DFT results

PdSrP (P6_3/mmc)
functional: r²SCAN
unscreened plasma energy of free electrons: 4.81 eV
least unscreened plasma energy over polarisations: 0.88 eV
lowest plasmon: 3.47 eV
width of clear window above plasmon: 0.00 eV
plasmonic quality −ε1/ε2 at 633 nm: 0.10
sunlight absorbed by an opaque piece: 47 %